According to PBE+D3(BJ), monoclinic Bi₂SbAsSeTe₅ in Pm, monoclinic has an enthalpy of mixing ΔH_mix from the P2/m end members Bi₂Sb₂SeTe₅ and Bi₂As₂SeTe₅ of -1.586 meV/atom.